Calculated properties

According to PET-OMat-S (machine-learned potential), zinc-blende SiGe (space group F-43m) has a mixing energy relative to Ge and Si in the Fd-3m structure of 25.61 meV atom⁻¹.